Computed values

With optPBE-vdW, we obtain for Na substituting for Cu in Au3Cu in Pm-3m (1 in 8) (remark: doubtful: it includes the strain energy of another functional's geometry) a substitutional energy of -0.78 eV. With HSE06 hybrid DFT, we obtain for CoNi2Si3 in P4/mmm a N(E) within ~0.4 eV of EF of 0.251 states/eV per atom. Calculations on a Ni-on-Co substitution (site 1 of 2) in Co3C2Se2O10 in C2/m (1 of 6 replaced) with HSE06 hybrid DFT yield a theoretical maximum gap around the Fermi energy of 3.787 eV, a theoretical highest occupied to lowest unoccupied eigenvalue gap of 3.787 eV, a total magnetic moment per cell of 17 μ_B and a maximum site-projected spin moment of 2.723 μ_B. With r2SCAN meta-GGA, we obtain for BiTeS2O in P4/nmm a lattice constant a of 3.965 Å and a unit-cell parameter c of 13.29 Å. Calculations on TaNb2Ge6 in C222 with MACE-MPA-0 (machine-learned potential) yield an E_f of -0.32 eV per atom. With r2SCAN meta-GGA, we obtain for a neutral Zn monovacancy in CuZn2P2O8 in P-1 (supercell of 26 atoms) a total magnetic moment per cell of 0.000 μ_B and a maximum site-projected spin moment of 0.000 μ_B. With HSEsol, we obtain for a neutral S vacancy (site 1 of 2) in MgS in Pmmn (72-atom cell) a theoretical maximum gap around the Fermi energy of 2.850 eV and a theoretical highest occupied to lowest unoccupied eigenvalue gap of 2.850 eV. Calculations on P substituting for As (site 4 of 7) in Ga4Al3As7 in Imm2 (1 in 14) with r2SCAN meta-GGA yield a substitutional energy of -0.09 eV. With r²SCAN+rVV10, we obtain for the (0001) surface of Zr3N2 in R-3c (10.4 Å film) a workfunction of 4.58 eV. Calculations on Ba2Pd2LiAgZn2 in Pm with AM05 yield a mean atomic volume of 23.9 Å³/atom. Calculations on a Pd-on-Ir substitution in CaNb2Ir2 in I4/mmm (1 of 10 replaced) with r2SCAN meta-GGA yield a lattice constant a of 4.465 Å, a unit-cell parameter c of 10.37 Å, a mean distance between the dopant and its 5 nearest neighbours of 2.632 Å and a per-atom volume change ΔV/V0 of 0.375 %. With rev-vdW-DF2, we obtain for SrNiGe3 in I4mm a N(E) within ~0.2 eV of EF of 0.345 states/eV per atom. With r²SCAN+D4, we obtain for a (100)-oriented Cd2ZnS2Te surface in Imm2 (film 8.3 angstroms in thickness) a surface energy per unit area of 0.41 J m-2. With SevenNet-0 (machine-learned potential), we obtain for CuClI in P-1 (remark: without LO-TO splitting) a maximum zone-center phonon frequency (no LO-TO splitting) of 265 cm⁻¹. Calculations on a Hg-on-Cd substitution (site 6 of 6) in CdS in Cm (1 of 18 replaced) with DD-r²SCANH yield a theoretical maximum gap around the Fermi energy of 2.350 eV and a theoretical highest occupied to lowest unoccupied eigenvalue gap of 2.350 eV. Experimentally, undoped CdS (hexagonal (greenockite)) has a band gap of 2.42 eV (direct). Calculations on a Cl-on-Se substitution (site 2 of 2) in InGa5Se2S4 in Cm (1 of 6 replaced) with rVV10 yield a substitutional energy of 0.52 eV. With r²SCAN+D3(BJ), we obtain for MgYScPd3 in I4/mmm a N(E) within ~0.4 eV of EF of 0.473 states/eV per atom and an energy of mixing ΔE_mix (reference states: MgSc2Pd3 and MgY2Pd3, both in space group P4/mmm) of 20.12 meV atom⁻¹. With r2SCAN meta-GGA, we obtain for MgScNi in P31m a N(E) within ~0.4 eV of EF of 0.787 states/eV per atom. Calculations on neutral S on the Se site in a sheet of Hf3S3Se2Te (supercell of 36 atoms) with SCAN+rVV10 yield an IP of 5.82 eV. Calculations on the (10-11) surface of Sr2CN2F2 in P-3m1 (9.6 Å film) with DFT-LDA yield an electron affinity χ of 1.44 eV. With PET-OMat-S (machine-learned potential), we obtain for Co2Ni5Ir in I4/mmm an E_f of 0.02 eV per atom. With DD-RSH-CAM, we obtain for a S-on-Te substitution in Na3TeF in Pm-3m (1 of 8 replaced) a theoretical maximum gap around the Fermi energy of 3.941 eV and a theoretical highest occupied to lowest unoccupied eigenvalue gap of 3.941 eV. Calculations on a (010)-oriented ordered La2Br2.5Cl0.5 surface in C2/m (film 8.0 angstroms in thickness) with WC yield a N(E) within ~0.2 eV of EF of 0.874 states/eV per atom. With rVV10, we obtain for a (001)-oriented Pt2Ni surface in I4/mmm (film 22.0 angstroms in thickness) a magnetic moment per atom of 0.54 μ_B/atom. Calculations on Rh2CoSe6 in C2/m with r2SCAN meta-GGA yield a mean atomic volume of 18.5 Å³/atom. With WC, we obtain for TiCu2 in Cmcm a N(E) within ~0.4 eV of EF of 0.602 states/eV per atom. With PBEsol+SOC, we obtain for a (110)-oriented RuH surface in Fm-3m (film 11.2 angstroms in thickness) a theoretical energy band gap of 0.00 eV. With HSE06 hybrid DFT, we obtain for a (001)-oriented Rb2CuCl2Br2 surface in Cmce (film 10.7 angstroms in thickness) an IP of 7.18 eV. Calculations on Ba2TiSnO6 in P4/mmm with r²SCAN+rVV10 yield a mean atomic volume of 13.3 Å³/atom. Calculations on a (101)-oriented Nb4GaSb2 surface in I4/mcm (film 11.2 angstroms in thickness) with r2SCAN meta-GGA yield a ⟨dNN⟩ of 2.684 Å, a slab thickness between the outermost nuclei of 10.07 Å and a smallest interatomic separation of 2.522 Å. Calculations on an Ag-on-Ni substitution (next to 3 Al, 1 Cu, 3 Ni and 4 Ti) in Ti2Ni3CuAl2 in P3m1 (1 of 12 replaced) with HISS yield a N(E) within ~0.4 eV of EF of 0.331 states/eV per atom. With MACE-MPA-0 (machine-learned potential), we obtain for a C-on-N substitution in Y5N in R-3m (1 of 4 replaced) a substitutional energy of 2.20 eV.